Computed values

bilayer of ZrSSe (Se-Zr-S from the bottom) on ZrSSe (S-Zr-Se from the bottom) in AbC CbA stacking, atomic planes listed from the bottom, A/B/C for anions and a/b/c for cations by HSE06-D3(BJ) on r2SCAN+rVV10 geometries (remark: not checked against measurements; sensitive to the layer spacing, which this method didn't relax) => stacking energy ΔE_stack relative to the AbC AcB registry 116.14 meV per unit cell
4H-silicon carbide, interstitial Rh (Rh_i), 4H polytype, charge +1, spin 1, about C3v symmetry, nucleus: Si with 4 C at 1.85 to 1.88 Å, 4.0 Å from the atom with the most spin, mean of 3 alike by PBEsol on HSE06 geometries (remark: the ground state is unsure) => integrated spin magnetization in the atom's Voronoi volume 0.031 electrons
a free-standing (101) film of 6 cation layers cut from tetragonal (P42/nmc) ZrO2, indexed on a 3.6 × 3.6 × 5.2 Å cell, with 2 H2O taken up on each face, doped with 1 Al for Zr and 1 interstitial H per 45 Å² cell, dopants in the outermost cation layer by r2SCAN on r2SCAN+rVV10 geometries (remark: the same calculation in r2SCAN+rVV10 missed its lab check; the doped film is only metastable with the dopants in the middle) => dopant segregation energy referenced to the central layers of the film (negative values favour segregation) -1.427 eV per Al
non-crystalline In-Ga oxide of metal composition In:Ga = 2:1, In atom (bonded to 5 O; to 6 O without the defect; 3.45 Å from the defect) at an O vacancy holding one H (charge -1; as H on metal; the missing O was bonded to 2 In and 1 Ga; nearest metals Ga at 1.8 Å, In at 2.0 Å, In at 2.4 Å, In at 3.4 Å and In at 3.5 Å) by DFT-r2SCAN (remark: such values missed their lab check, which had only other elements; a learned potential made the glass; it may ionize in a larger cell; metals trap two of the electrons, and in HSE06 such forms are almost never as stable as charge +1; includes a lasting rearrangement of the glass) => ¹¹⁵In quadrupole coupling C_Q (eQV_zz/h) -167 MHz, EFG asymmetry parameter η 0.77